DFT results

At the SOGGA level, a W dopant on a Mo site in Nb2MoSi2 (P4/mbm, tetragonal) (site fraction 1/6) shows an average DOS within approximately ±0.4 eV of the Fermi level of 0.618 states/eV per atom.
At the rVV10 level, a neutral Pt vacancy (next to 3 Se and 3 Te) in Pt3TeS2Se3 (P3m1) (36-atom cell) shows an average DOS within approximately ±0.4 eV of the Fermi level of 0.343 states/eV per atom.
According to DFT-PBEsol, a Ga dopant on an Al site in ZrCuAl2 (P4/mmm, tetragonal) (site fraction 1/16) has an average DOS within approximately ±0.4 eV of the Fermi level of 0.405 states/eV per atom.
According to DFT-HSE06, Ni substituting for Pt (next to 6 Y) in Y6Pt13Ga4 (Im-3m) (1 in 26) has an average DOS within approximately ±0.4 eV of the Fermi level of 0.297 states/eV per atom.
According to HSE12, a La3Pd(110) slab (Cmcm, orthorhombic) (film thickness 11.0 Å) has an average DOS within approximately ±0.4 eV of the Fermi level of 0.865 states/eV per atom.
According to r2SCAN+SOC, TaMo8 (I4/mmm, tetragonal) has an average DOS within approximately ±0.4 eV of the Fermi level of 0.535 states/eV per atom.
According to v2-sregTM, W2GeSi3 (P21/m, monoclinic) has an average DOS within approximately ±0.4 eV of the Fermi level of 0.148 states/eV per atom.
According to r2SCAN+SOC, Nb2Ru6B (Fm-3m, cubic) has an average DOS within approximately ±0.4 eV of the Fermi level of 0.660 states/eV per atom.
According to r2SCAN+SOC, an In dopant on an Al site (10-fold site) in Zr2Al3 (Fdd2, orthorhombic) (site fraction 1/18) has an average DOS within approximately ±0.4 eV of the Fermi level of 0.524 states/eV per atom.
At the r2SCAN-L level, Se substituting for C (next to 3 Hf and 3 Ti) in TiHf2C2N (P3m1) (1 in 8) shows an average DOS within approximately ±0.4 eV of the Fermi level of 0.290 states/eV per atom.
At the DFT-HSE06 level, a neutral Zr vacancy defect (site 2 of 5) in Hf2Zr5C3N4 (Cm, monoclinic) (supercell size: 42 atoms) shows an average DOS within approximately ±0.4 eV of the Fermi level of 0.192 states/eV per atom.
According to HSE12s, a Ta dopant on a Sr site in SrYZn2Ga2 (C2/m, monoclinic) (site fraction 1/4) has an average DOS within approximately ±0.4 eV of the Fermi level of 0.278 states/eV per atom.
At the HSEsol level, a neutral Al vacancy (next to 5 Cu and 3 Ru) in RuCu8Al3 (P3m1) (48-atom cell) shows an average DOS within approximately ±0.4 eV of the Fermi level of 0.286 states/eV per atom.
At the DFT-PBEsol level, an Y dopant on a vanadium site in CsCl-type VRu (site fraction 1/16) (remark: doubtful) shows an average DOS within approximately ±0.4 eV of the Fermi level of 1.417 states/eV per atom.
At the DFT-PBEsol level, P substituting for N in Nb8CN4 (P4/mmm) (25% P) shows an average DOS within approximately ±0.4 eV of the Fermi level of 0.668 states/eV per atom.
At the GAM level, a Zn dopant on a Ga site (3-fold site) in BaMg2Ga6 (Immm, orthorhombic) (site fraction 1/24) shows an average DOS within approximately ±0.4 eV of the Fermi level of 0.370 states/eV per atom.